Simulation summary

potassium manganese iodide (K2MnI5) (I4mm), (100)-oriented surface, 12.5 Å film
functional: r2SCAN+rVV10
largest atomic spin magnetic moment: 4.160 μ_B